First-principles data

amorphous HfO2 with 6.7 OH per nm², reaction Hf(NMe2)4 → HfC8H24N4(H)* (in which the surface's O-H bond parts, with what it took from the surface in brackets; Hf(NMe2)4 = tetrakis(dimethylamido)hafnium) at a full inhibitor layer of isopropanol (bound by iPrOH + OH* → C3H7O* + H2O; 5.0 per nm²), 1.19 nm² cell, gas at 10 Pa | transition-state theory on optB88-vdW//r2SCAN+rVV10 (remark: not checked against measurements; a product has no bond to the surface, and might desorb; one patch of a glass that a learned potential made; the product can fall back, so it assumes a further step that takes 1 s; with estimated vibrations) | log10 of the net rate per site in s⁻¹, ignoring competing reactions (150 °C) -26.2 | log10 of the net rate per site in s⁻¹, ignoring competing reactions (250 °C) -25.2 | log10 of the net rate per site in s⁻¹, ignoring competing reactions (350 °C) -24.5